According to MGGAC, the (11-20) surface of MgCN2 (space group R-3m) (6.5 Å film) has an electron affinity of 1.3 eV. At the GGA-PBEsol level, a BiKSSe(112̄0) slab (space group R3m) (6.2-Å-thick slab) shows an electron affinity of 3.4 eV.